When the (100) surface of W7N (Amm2) is calculated with r2SCAN meta-GGA, the surface energy is 1.8 J/m2. We ran r2SCAN meta-GGA on Ba2 Cs1 Pd2 Si15 (I-4, tetragonal) and found that its net magnetic moment is 0.0 μB/atom. When a (10-14) slab of C1 Re3 (R-3c, rhombohedral) is calculated with r2SCAN meta-GGA, the surface energy is 2.6 J/m2. We ran r2SCAN meta-GGA on K3LiGeO4 (Pbca) and found that its net magnetic moment is 0.0 μB/atom.